Simulation summary

vacancy-ordered double perovskite Tl2ZrCl6 in Fm-3m, no. 225 was studied in r2SCAN+rVV10, where its density equals 4.85 g/cm³, its energy above competing phases equals -82 meV/atom and its cohesive energy equals 3.86 eV/atom. Experimentally, it has a density of 4.65 g/cm³.
BaCd2 in Imma, no. 74 was studied in r2SCAN+rVV10, where its density equals 6.47 g/cm³, its cohesive energy equals 2.00 eV/atom and its states at Fermi level equals 0.563 per eV per atom.